## rhombohedral ordered Ba$_{0.5}$Sr$_{0.5}$TiO$_{3}$ (space group R3m)
rigid-ion Morse (force field) results
remark: doubtful: the cell and its end members may not have kept one structure
energy of mixing from BaTiO3 and SrTiO3 in the R3m structure: 5.879 meV/atom